{"formula": "hydroxylated α-cristobalite SiO2(101) (4.9 OH/nm², single silanols)", "case": "etch step (*NH)SiF(CH3)2 + H2O(g) → *NH2 + SiF(CH3)2(OH)(g) (H2O breaking the last Si-N back bond), computational cell spanning 1.63 nm² in the surface plane", "xc": "HSE06-D3(BJ)//r2SCAN+rVV10", "remark": "r2SCAN+rVV10 missed its lab check on barriers", "activation energy from the adsorbed state [eV]": 1.23, "ΔETS vs. isolated reactants [eV]": 0.69, "transition-state energy relative to the adsorbed products [eV]": 1.32}
{"formula": "ScF3(100) at its sixfold site", "case": "ligand transfer F* + SiCl4 → Cl* + SiFCl3, which hands Cl to a top Sc atom (originally bonded to 6 F), 1.62 nm² cell", "xc": "r2SCAN+rVV10", "remark": "this method missed its lab check on barriers", "activation energy from the adsorbed state [eV]": 0.30, "ΔETS (relative to the separated reactants) [eV]": -0.37, "ETS − E_products(ads) [eV]": 0.79}
{"formula": "β-Si3N4(0001) with 6.0 NH2 and 6.0 NH per nm²", "case": "reaction N-H* + B(OiPr)3 → N-B(OiPr)2* + iPrOH (first ligand exchange), 1.50 nm² cell", "xc": "RPBE//r2SCAN+rVV10", "remark": "r2SCAN+rVV10 missed its lab check on barriers; a higher saddle may lie on the way", "activation energy from the adsorbed state [eV]": 2.04, "ΔETS (vs. separated reactants) [eV]": 2.52, "transition-state energy relative to the adsorbed products [eV]": 1.55, "overall kinetic barrier (largest E_later − E_earlier over all pairs of states, counting desorption) [eV]": 2.52}
{"formula": "Ge(100)-(2×1):H with one H per dimer atom", "case": "etch step (*Ge)2Ge(OH)2 + HF(g) → (*Ge)GeF(OH)2 + *GeH (HF breaking the Ge-Ge back bond; once the site has reacted with 1 H2O), computational cell spanning 1.28 nm² in the surface plane", "xc": "r2SCAN+rVV10", "remark": "this method missed its lab check on barriers", "activation energy from the adsorbed state [eV]": 1.88, "ΔETS vs. isolated reactants [eV]": 1.27, "reverse barrier [eV]": 1.47}
{"formula": "Si(100)-(2×1):H (one H per dimer atom)", "case": "reaction Si-H* + WCl5 → Si-WCl4* + HCl (ligand exchange on a hydrogen-ended surface), calculated in a cell of 1.18 square nanometers", "xc": "r2SCAN+rVV10", "remark": "not checked against measurements", "activation energy from the adsorbed state [eV]": 1.04, "ΔETS (vs. separated reactants) [eV]": 0.24, "transition-state energy relative to the adsorbed products [eV]": 0.32, "overall kinetic barrier (largest E_later − E_earlier over all pairs of states, counting desorption) [eV]": 1.04}
{"formula": "(2×2) reconstruction of clean GaAs(111)A", "case": "reaction AsH2C(CH3)3(g) → AsHC(CH3)3* + H* (dissociative adsorption; AsHC(CH3)3 goes to the Ga atom and H to the As atom) at two bonded surface atoms (bare Ga and bare As), cell cross-section 1.66 nm² parallel to the surface", "xc": "rev-vdW-DF2//r2SCAN+rVV10", "remark": "r2SCAN+rVV10 missed its lab check on barriers", "activation energy from the adsorbed state [eV]": 1.12, "energy of the transition state above the separated reactants [eV]": 0.53, "reverse barrier [eV]": 0.91, "overall activation energy, largest rise from any state to a later one [eV]": 1.12}
{"formula": "hydroxylated wz-ZnO ((10-10)) with surface densities of 3.0 terminal OH, 3.0 bridging OH and 3.0 H2O per nm²", "case": "reaction O-H* + Si2Cl6 → O-Si(SiCl3)Cl2* + HCl (first ligand exchange; SiCl3 = trichlorosilyl), cell cross-section 1.34 nm² parallel to the surface", "xc": "rev-vdW-DF2//r2SCAN+rVV10", "remark": "r2SCAN+rVV10 missed its lab check on barriers; a barrierless path may exist; a lower path may exist; a more strongly bound state lies off this path", "activation energy from the adsorbed state [eV]": 0.40}
{"formula": "clean β2(2×4) reconstruction of InAs(001)", "case": "reaction Si2H6(g) → SiH3* + SiH3* (dissociative adsorption; SiH3 goes to the In atom and SiH3 to the As atom) at a threefold atom at the trench's edge and the dimer atom that it bears (bare In and bare As), cell cross-section 2.96 nm² parallel to the surface", "xc": "RPBE//r2SCAN+rVV10", "remark": "r2SCAN+rVV10 missed its lab check on barriers", "activation energy from the adsorbed state [eV]": 1.29, "energy of the transition state above the separated reactants [eV]": 1.62, "overall activation energy, largest rise from any state to a later one [eV]": 1.62}
{"formula": "HfSiO4 in non-crystalline form", "case": "reaction Si-O + CH3OH → Si-OCH3 + H-O of one molecule with one Si-O bond, averaged over 3 representative bonds", "xc": "r2SCAN on r2SCAN+rVV10 geometries", "remark": "barely checked against measurements; a learned potential made the glass; probably about 0.2 eV too low, to judge by coupled cluster on molecules; the search is unsure in glasses with a metal; at some sites the attacked bond doesn't fully break; at some sites a higher saddle may lie on the way; at some sites it includes the molecule's move from another atom, where it may react more easily", "barrier to reaction from the molecule's energetically most favourable state beside the bond [eV]": 1.62}
{"formula": "TiN(111) with Ti termination, clean", "case": "etch step CHF3(g) → CHF2 (on 3 Ti) + F (on 3 Ti) (CHF3 breaking its C-F bond), simulation cell with a 0.93 nm² cross-section parallel to the surface", "xc": "RPBE//r2SCAN+rVV10", "remark": "not checked against measurements; its electronic state is in doubt; r2SCAN+rVV10's magnetism here may be an artefact", "activation energy from the adsorbed state [eV]": 0.62, "ΔETS (relative to the separated reactants) [eV]": 0.80, "reverse barrier [eV]": 3.30, "overall energy barrier (largest energy rise from any state to any later state) [eV]": 0.80}
{"formula": "α-Al2O3(0001) hydroxylated to 15.3 bridging OH/nm²", "case": "reaction O-GaMe2* + H2O → O-GaMe(OH)* + CH4 (co-reactant's ligand exchange; following O-H* + GaMe3 → O-GaMe2* + CH4; the grafted Ga is bonded to one O and one OH of the surface), calculated in a cell of 1.37 square nanometers", "xc": "RPBE//r2SCAN+rVV10", "remark": "r2SCAN+rVV10 missed its lab check on barriers", "activation energy from the adsorbed state [eV]": 1.09, "ΔETS (vs. separated reactants) [eV]": 0.85, "transition-state energy relative to the adsorbed products [eV]": 1.56}
{"formula": "clean GaN(10-10) surface", "case": "reaction N2H4(g) → N2H3* + H* (dissociative adsorption; N2H3 goes to the Ga atom and H to the N atom) at two top atoms that face each other across a trough (bare Ga and bare N), cell cross-section 1.32 nm² parallel to the surface", "xc": "ωB97M-V//r2SCAN+rVV10", "remark": "r2SCAN+rVV10 missed its lab check on barriers", "activation energy from the adsorbed state [eV]": 0.23, "energy of the transition state above the separated reactants [eV]": -1.88, "reverse barrier [eV]": 0.78}
{"formula": "dimerized Si0.5Ge0.5(100)-(2×1) with all dimer atoms singly capped by hydrogen", "case": "etch step (*Ge)2(*SiH)Ge• + CHF3(g) → (*Ge)2(*SiH)GeF + CHF2(g) (the dangling bond taking F from CHF3), computational cell spanning 1.22 nm² in the surface plane", "xc": "r2SCAN+rVV10", "remark": "this method missed its lab check on barriers; one random arrangement of the alloy; semilocal DFT tends to lower or remove radicals' barriers", "activation energy from the adsorbed state [eV]": 1.43, "ΔETS vs. isolated reactants [eV]": 1.21, "transition-state energy relative to the adsorbed products [eV]": 0.85, "overall barrier height (greatest energy of any state above any preceding one, desorption steps included) [eV]": 1.43}
{"formula": "bare β-Ga2O3(010)", "case": "etch step CH2F2(g) → CH2F (on 1 O) + F (on 2 Ga), with the surface's O-Ga formed (CH2F2 breaking its C-F bond), 1.37 nm² cell", "xc": "rev-vdW-DF2//r2SCAN+rVV10", "remark": "not checked against measurements; the surface is metastable, as it has a lower form", "activation energy from the adsorbed state [eV]": 1.07, "ΔETS vs. isolated reactants [eV]": 0.45, "reverse barrier [eV]": 2.57}
{"formula": "anatase TiO2(001) with a terminal hydroxyl coverage of 4.7 OH/nm²", "case": "reaction O-H* + O-TiI3* → (O)2TiI2* + HI (later ligand exchange; following O-H* + TiI4 → O-TiI3* + HI; the grafted Ti is bonded to one O and one OH of the surface), cell cross-section 1.28 nm² parallel to the surface", "xc": "RPBE//r2SCAN+rVV10", "remark": "r2SCAN+rVV10 missed its lab check on barriers", "forward reaction barrier, Ea,fwd [eV]": 0.24, "barrier for the back reaction of the adsorbed products [eV]": 0.38, "overall kinetic barrier for reaction and desorption (largest cumulative climb between any state and a later one) [eV]": 0.24}
{"formula": "hydroxylated rutile SnO2(110) with 4.7 terminal OH and 4.7 bridging OH per nm²", "case": "reaction OH* + H2O2 → OOH* + H2O (surface group's replacement), cell cross-section 1.29 nm² parallel to the surface", "xc": "HSE06-D3(BJ)//r2SCAN+rVV10", "remark": "not checked against measurements; a lower path may exist; sensitive to the slab's thickness", "activation energy from the adsorbed state [eV]": 1.25, "energy of the transition state above the separated reactants [eV]": 0.64, "barrier for the back reaction of the adsorbed products [eV]": 1.13}